Calculated properties

DFT (r2SCAN) predicts that orthorhombic Nb1 O8 Ti3 (C222) has a net magnetization of 0.06 μB/atom.